hybrid DFT (HSE06) gives a (100)-oriented slab of CaMgBi (roughly 9 angstroms thick, using the ordered phase's crystallographic axes) (remark: doubtful: this k-mesh is coarse for a metal) a work function of 3.66 eV.
MVS gives BaLa2ZnS5 [#140] a calculated largest spacing between adjacent energy levels near the Fermi level of 2.029 eV and a calculated gap between the highest occupied and lowest unoccupied levels of 2.029 eV.
DFT (PBEsol) predicts that a substitutional lead impurity at the gallium site in Zn2GaNO2 [#36] (1/6 substitution) has a ΔE_sub of 3.63 eV.
DFT (PBEsol) predicts that the (110) face of GeTe2 [#122] (d_slab = 8.2 Å) has an electron affinity χ of 4.14 eV.